Calculated properties

We ran r2SCAN meta-GGA on Zr4Pd4In2BiSb (I-4) ((001) biaxial strain, ε = +0.5%) and found that its volume is 21.9 Å³ per atom.
We ran r2SCAN meta-GGA on SrGa2As2 (P63/mmc) and found that its density is 5.121 g/cm³, its mean distance to the nearest neighbour is 2.622 Å, its lattice constant a is 4.049 Å, its lattice constant c is 17.22 Å and its mean distance from the As site to its 3 nearest neighbours is 2.540 Å. Experiment gives SrGa2As2 (monoclinic, P2/m) a density of 5.175 g/cm³ (200 K, X-ray density).